Calculated properties

Crystal & Space group & System & Method & Remark & Result \\
\hline
Ti6C2N & P42/mnm & - & DFT-r2SCAN & - & formation energy from the elements -0.99 eV atom⁻¹ \\
BaCuGaP2 & P21/c & - & DFT-r2SCAN & - & formation energy from the elements -0.70 eV atom⁻¹ \\
VTe2 & P-3m1 & - & r2SCAN+D4 & - & formation energy from the elements -0.45 eV atom⁻¹ \\
AuZn2Bi & P4/mmm & - & r2SCAN+rVV10 & - & magnetic moment 0.00 μB per atom \\
Mn2FeOs & P4/mmm & - & DFT-r2SCAN & - & theoretical energy band gap 0.00 eV \\
Cu2MgGeSe4 & I-4 & (2 1 3) surface plane & r2SCAN+rVV10 & may be polar & surface energy 0.65 J m-2 \\
titanium niobium antimonide (Ti3Nb2Sb) & Ama2 & - & DFT-r2SCAN & the magnetic order is undecided & magnetic moment 0.26 μB per atom \\
ZrTi3Mn4Fe4 & P-4m2 & double counting: fixed, bands: pbesol, kelvin: 600 & PBEsol+DMFT at 600 K with a fixed double counting, paramagnetic & - & DMFT-calculated electronic gap of the paramagnet 0.0 eV; mass enhancement m*/m from DFT+DMFT 2.02; γ per formula unit (DMFT) 103.8 mJ/(mol K²); largest screened local moment along one axis from paramagnetic DMFT 0.99 Bohr magnetons; maximum root-mean-square z component of the instantaneous local moment in DMFT 2.30 Bohr magnetons \\
intermetallic Mn8Rh7Cu & Pm-3m & - & r2SCAN+rVV10 & - & crystallographic density Dx 9.28 g/cm^3; E_hull (compound itself excluded from the hull) -11 meV per atom; atomization energy per atom 4.93 eV atom⁻¹; D(EF) 0.48 per eV per atom \\
Os2VGe & Fm-3m & - & DFT-r2SCAN & - & cell volume per atom 13.7 Å³/atom \\
MgInSi & Cmcm & - & DFT-r2SCAN & - & magnetic moment 0.00 μB per atom \\
calcium palladium silicide (Ca2PdSi) & Pmc21 & spin polarisation off & DFT-r2SCAN & - & cell volume per atom 23.6 Å³/atom \\